At the optB88-vdW level, Cu$_{4}$ZnCoPb$_{2}$Se$_{8}$ [Amm2] (remark: doubtful: it includes the strain energy of another functional's geometry) shows an alloy formation enthalpy from the I$\bar{4}$2m parent compounds Cu$_{2}$CoPbSe$_{4}$ and Cu$_{2}$ZnPbSe$_{4}$ of -5.531 meV atom⁻¹.